Calculated properties

- Na₅PuO₆ (space group C2/m, No. 12), neutral Na vacancy (site 2 of 3), simulation box of 36 atoms: DFT-PBEsol cell spin magnetic moment 2 μB, largest atomic spin magnetic moment 0.966 μB
- In₆Al₂P₅As₃ (space group P1, No. 1), neutral In vacancy (site 2 of 6), simulation box of 32 atoms: TM (remark: doubtful: the moment doesn't fit the electron count, so bands are partly filled on this k-mesh) cell spin magnetic moment 1.556 μB, largest atomic spin magnetic moment 0.238 μB